| compound | space group | case | method | result |
|---|---|---|---|---|
| Pb6SnO8 | Fm-3m, no. 225 | - | DFT-HSE06 | computed smallest direct gap 0.549 eV; hole mass (harmonic mean over directions) 0.235 m_e |
| YZnPSe | R-3m, no. 166 | lattice fixed to that of YZnPS | rev-vdW-DF2 | computed smallest direct gap 0.428 eV |
| CSe2 | Pa-3 | - | optB88-vdW | computed smallest direct gap 2.363 eV |
| C6H16ClN | P31c, no. 159 | - | r²SCAN+D3(BJ) | computed smallest direct gap 6.455 eV |
| Cs2Ag2HfSe4 | C222, no. 21 | - | DFT-HSE06 | computed smallest direct gap 3.265 eV |
| sodium gallate | R-3m, no. 166 | - | DFT-PBEsol | computed smallest direct gap 1.387 eV |
| C12H6N2O2S2 | P21/c, no. 14 | at 2 GPa | DFT (LDA) | computed smallest direct gap 0.888 eV |
| MgCd3S3Se | Pmmm | +0.75% biaxial strain in the (100) plane | DFT-HSE06 | computed smallest direct gap 0.980 eV; energy relative to the unstrained cell 0.737 meV/atom; mean in-plane stress, positive in tension 1.035 GPa |
| HfZrTi2O8 | Cm, no. 8 | (001)-plane biaxial strain: -1.6% | DFT-HSE06 | computed smallest direct gap 4.560 eV |
| Ba2ZnO3 | Immm, no. 71 | uniaxial [100] strain of +1% | evGW0@r²SCAN | computed smallest direct gap 2.103 eV |
| GeSi3O8 | P2/m, no. 10 | - | GW (G0W0 from PBE) | computed smallest direct gap 6.554 eV |
| Be6CdHgSe8 | F-43m, no. 216 | lattice fixed to that of Be6CdHgS8 | DFT-HSE06 | computed smallest direct gap 3.043 eV; median energy of the optical transitions 7.470 eV |